Simulation summary

Within PET-OMat-S+D3(BJ) (machine-learned potential), Al3AsSb2 (space group I-4m2) (+1.5% [001] uniaxial strain) is found to have a strain energy per atom of 1.011 meV per atom and a uniaxial stress σ (positive in tension) of 0.849 GPa.
Within DD-r2SCANH, ordered Mg0.4Zn0.6O (space group I-4m2) ((001) plane strained biaxially by -3%) is found to have a calculated electronic band gap of 4.09 eV. Experiment gives Mg0.4Zn0.6O (alloy, wurtzite, P63mc) an optical gap of 4.35 eV (film, 298 K, direct-gap plot, excitonic edge, barrier layer, optical transmittance).
Within LDA, IrMgRhTi (space group F-43m) is found to have a density of states within about 0.2 eV of the Fermi energy of 0.127 states/eV per atom, a G_VRH of 103.0 GPa, a modulus of elasticity (Hill average) of 265.9 GPa, a C11 of 341.7 GPa, a C12 of 145.9 GPa and a C44 of 106.6 GPa.
AlMg3N3 (space group P4/mmm) was studied in GGA-PBEsol, where its K0 equals 106 GPa.
Within r²SCAN, Al5HfTaTi (space group P4/mmm) is found to have a volume per atom of 16.6 Å³ per atom.
BRu3Zr (space group Pm-3m) was studied in SevenNet-l3i5 (machine-learned potential), where its G_VRH equals 66.96 GPa, its modulus of elasticity (Hill average) equals 183.5 GPa, its C11 equals 344.0 GPa, its C12 equals 181.7 GPa, its C44 equals 58.89 GPa and its ν (Hill average) equals 0.370.
Within HISS, InTa3 (space group P4/mmm) is found to have a density of states within about 0.2 eV of the Fermi energy of 0.432 states/eV per atom and an average Fermi velocity of 4.539 10⁵ m/s.
Within r²SCAN, C3Nb3Zr (space group R3m) (at p = 1.5 GPa) is found to have a cell parameter a of 3.171 Å, a cell length c of 31.17 Å, a crystal density of 7.452 g/cm3, an average nearest-neighbor distance of 2.217 Å, a d_min(Zr–first shell) of 2.273 Å and a largest Zr–ligand distance in the first coordination shell of 2.273 Å.
Pb4SSeSn2Te4 (space group Cm) was studied in GGA-PBEsol, where its K0 equals 48 GPa.
ordered BaSe0.25Te0.75 (space group Pmmm) ((001) plane strained biaxially by -2.4%) was studied in r²SCAN, where its softest optical mode frequency at q = 0 (negative if unstable) equals 39.24 cm^-1, its mean high-frequency relative permittivity equals 5.301 and its static refractive index n(0) averaged over directions equals 2.302.
BaAg2SiSe4 (space group I-42m) was studied in HISS, where its Debye temperature ΘD from the average sound velocity equals 193.8 K.
Within WC, BaF6V2 (space group P-31m) (remark: not the ground state) is found to have a volume per atom of 16.1 Å³ per atom.
NaO2Tb (space group I41/amd) ((001) plane strained biaxially by +0.5%) was studied in GGA-PBEsol, where its volume per atom equals 13.7 Å³ per atom.
Within HSE, Be2CdS2Se (space group C222) is found to have a calculated electronic band gap of 2.30 eV.
GaIn2N4Sc (space group Cm) was studied in HSE, where its volume per atom equals 11.4 Å³ per atom.
Within HSE06+BSE, gittinsite (CaO7Si2Zr) is found to have an Eb (lowest direct exciton) of 1.376 eV, a lowest bright exciton energy of 5.410 eV and a refractive index n at 589 nm with electron-hole interaction of 1.885. Experimentally, it has a refractive index of 1.736 (gittinsite, at 589 nm).